Calculated properties

Cu₃SnO₄ (space group No. 121) / r²SCAN+U / reflectance at 450 nm 12 % / reflectance at 550 nm 12 % / reflectance at 633 nm 12 % / reflectance at 650 nm 13 %
Pd2Pt2Cu5 (space group P-1) / DFT-r2SCAN / reflectance at 450 nm 57 % / reflectance at 550 nm 62 % / reflectance at 633 nm 65 % / reflectance at 650 nm 65 %
Ba₃Au₂Zn₂ (space group No. 71) / DFT-r2SCAN / reflectance at 450 nm 58 % / reflectance at 550 nm 62 % / reflectance at 633 nm 64 % / reflectance at 650 nm 65 %
Zr12ZnIn3 (space group P4/mmm) / DFT-r2SCAN / reflectance at 450 nm 52 % / reflectance at 550 nm 56 % / reflectance at 633 nm 59 % / reflectance at 650 nm 58 %
ZnAl (space group No. 166) / DFT-r2SCAN / reflectance at 450 nm 87 % / reflectance at 550 nm 86 % / reflectance at 633 nm 84 % / reflectance at 650 nm 83 %
LaMn₂Al₂C (space group No. 123) / DFT-r2SCAN / reflectance at 450 nm 48 % / reflectance at 550 nm 48 % / reflectance at 633 nm 53 % / reflectance at 650 nm 55 %
Pd₆Zn₅Al (space group No. 71) / DFT-r2SCAN / reflectance at 450 nm 45 % / reflectance at 550 nm 55 % / reflectance at 633 nm 64 % / reflectance at 650 nm 66 %
In₂Nb₃S₆ (space group No. 155) / r²SCAN+rVV10 / reflectance at 450 nm 41 % / reflectance at 550 nm 36 % / reflectance at 633 nm 38 % / reflectance at 650 nm 40 %
La₄RhSe₂S (space group No. 10) / r²SCAN+rVV10 / reflectance at 450 nm 34 % / reflectance at 550 nm 24 % / reflectance at 633 nm 30 % / reflectance at 650 nm 31 %
Mg₂Pd₃Ga (space group No. 65) / DFT-r2SCAN / reflectance at 450 nm 40 % / reflectance at 550 nm 57 % / reflectance at 633 nm 71 % / reflectance at 650 nm 74 %
CaZn₅Al₂ (space group No. 71) / DFT-r2SCAN / reflectance at 450 nm 66 % / reflectance at 550 nm 61 % / reflectance at 633 nm 57 % / reflectance at 650 nm 58 %
TiTa₂Ru₃ (space group No. 123) / DFT-r2SCAN / reflectance at 450 nm 58 % / reflectance at 550 nm 52 % / reflectance at 633 nm 49 % / reflectance at 650 nm 49 %